Compound	Case	Method	Remark	O 1s XPS binding energy shift (initial-state approximation) referenced to the mean of all O sites in the defect-free film [eV]	O 1s binding energy shift in the initial-state approximation, relative to the same atom without the defect [eV]
non-crystalline InGaZnO4	O atom (neighbours Ga at 1.84 Å (which has 4 O), Zn at 1.99 Å (4 O), In at 2.16 Å (5 O); 2.35 Å from the defect) at an O vacancy holding one H (charge +1; as H on metal; the missing O was bonded to 1 In, 1 Ga and 2 Zn; nearest metals Zn at 2.1 Å, Ga at 2.1 Å, In at 2.1 Å, Zn at 2.3 Å and Zn at 3.3 Å)	r²SCAN	not checked against measurements; a learned potential made the glass; without the cell's charged background, about 0.2 eV higher per unit of positive charge; with the core hole its sign may differ	0.20	0.39
non-crystalline Ga2O3	O atom (bonded to 3 Ga; 3.35 Å from the defect) at an O vacancy holding one H (charge -1; as H on metal; the missing O was bonded to 3 Ga; nearest metals Ga at 1.7 Å, Ga at 1.8 Å, Ga at 2.5 Å, Ga at 3.0 Å and Ga at 3.7 Å)	r²SCAN	not checked against measurements; a learned potential made the glass; metals trap two of the electrons, and in HSE06 such forms are almost never as stable as charge +1; without the cell's charged background, about 0.2 eV higher per unit of positive charge; with the core hole its sign may differ	-0.50	-0.52
amorphous In-Zn oxide (In:Zn = 5:1)	O atom (bonded to 3 In and 1 Zn; 2.93 Å from the defect) at an O vacancy (charge 0; the missing O was bonded to 4 In; nearest metals In at 2.1 Å, In at 2.2 Å, In at 2.6 Å, In at 2.7 Å and Zn at 3.3 Å)	r²SCAN	not checked against measurements; a learned potential made the glass; the structure isn't a minimum in HSE06; with the core hole its sign may differ	0.35	0.00
a-InGaZnO (In:Ga:Zn = 1:3:6)	O atom (bonded to 4 Zn; 2.65 Å from the defect) at an O vacancy holding one H (charge +1; as H on metal; the missing O was bonded to 2 Ga and 2 Zn; nearest metals Ga at 1.8 Å, Ga at 2.3 Å, Zn at 2.3 Å, Zn at 2.5 Å and Zn at 3.2 Å)	r²SCAN	not checked against measurements; a learned potential made the glass; without the cell's charged background, about 0.2 eV higher per unit of positive charge; with the core hole its sign may differ	-0.01	-0.04